When C14H8Se2 (Pbca, #61) (at 4 GPa) is calculated with rVV10, the average electron effective mass is 1.40 mₑ.

When Li4Sr4Bi3Sb (I4mm, #107) (+1.5% uniaxial deformation along [100], cell otherwise fixed) is calculated with GLLB-SC (remark: doubtful), the average electron effective mass is 0.52 mₑ.

When chloranil (C6Cl4O2) (at 3 GPa) is calculated with vdW-DF-C09, the average electron effective mass is 1.84 mₑ.

When SnGeSi4 (Cm) is calculated with DFT-PBEsol (remark: doubtful: the gap is so narrow that the bands may be inverted), the average electron effective mass is 0.26 mₑ.

We ran r²SCAN+D3(BJ) on C6H14Se5 (C2, #5) (at 3 GPa) and found that its average electron effective mass is 0.88 mₑ.

We ran GLLB-SC on perfluoromethane (CF4) (Fdd2, #43) and found that its average electron effective mass is 0.75 mₑ.

We ran DFT-PBEsol on scheelite-type strontium molybdate(VI) (I4_1/a, #88) (at 16 GPa) (remark: doubtful) and found that its average electron effective mass is 2.91 mₑ.

When KLa2NbO6 (R3, #146) is calculated with DFT-HSE06, the average electron effective mass is 2.77 mₑ.

We ran HSE06+D3 on C10H8 (P21/c) (at 1.5 GPa) and found that its average electron effective mass is 2.88 mₑ.

When K2NiF4-type dicalcium germanate (I4/mmm, #139) ((001) in-plane biaxial strain of +0.75%) is calculated with revTPSS, the average electron effective mass is 0.40 mₑ.

When AlBN2 (Pmm2, #25) (at 8 GPa) is calculated with DFT (LDA), the average electron effective mass is 0.57 mₑ.

We ran r²SCAN+D3(BJ) on InGaS3 (Cmc21) (+2.4% biaxial strain in the (010) plane) and found that its average electron effective mass is 0.22 mₑ.

We ran DFT-PBEsol on Cu6SnMoS8 (F-43m, #216) ([110], [001] shear strain component = +5.4%) and found that its average electron effective mass is 0.14 mₑ.

We ran DFT-PBEsol on Y4N2STe2 (C2/m, #12) and found that its average electron effective mass is 0.55 mₑ.

When Ca4Sn3O10 (I4/mmm) is calculated with DFT-PBEsol, the average electron effective mass is 0.32 mₑ.

We ran DFT-PBEsol on Li3PTe2S2 (Pc, #7) (remark: doubtful) and found that its average electron effective mass is 0.92 mₑ.

We ran AK13 on MgCuAgI4 (Aem2, #39) and found that its average electron effective mass is 0.48 mₑ.

When C4H4TlI3N2 (P-1, #2) (+1.5% uniaxial deformation along [010], cell otherwise fixed) is calculated with HSE06+D3(BJ) (remark: doubtful), the average electron effective mass is 1.93 mₑ.

When Sr2HFBr2 (P-4m2) (on the lattice of Ba2HFBr2) is calculated with DFT-HSE06, the average electron effective mass is 0.51 mₑ.

We ran DFT-r2SCAN on InAl2Ga2Sb5 (Cc) and found that its average electron effective mass is 0.05 mₑ.

When Rb3KZn2Pb2 (Pm, #6) ((001) in-plane biaxial strain of -1.5%) is calculated with GLLB-SC, the average electron effective mass is 0.47 mₑ.

We ran DFT-r2SCAN on alpha-dimagnesium tricarbide and found that its average electron effective mass is 0.46 mₑ.

When TlNa2Bi (Pmmn, #59) is calculated with vdW-DF-cx (remark: doubtful: the gap is so narrow that the bands may be inverted), the average electron effective mass is 0.10 mₑ.

When C10H8Cl2F2N2Pt (P-1) (at 1.5 GPa) is calculated with HSE06+D3(BJ), the average electron effective mass is 2.34 mₑ.